| Compound | Symmetry | Theory | Remark | Energy of mixing from SrCa2Te3 and SrCa2Se3 in the P-3m1 structure [meV/atom] |
|---|---|---|---|---|
| SrCa₂TeSe₂ | Cm | mBEEF | doubtful: it includes the strain energy of another functional's geometry | 25.38 |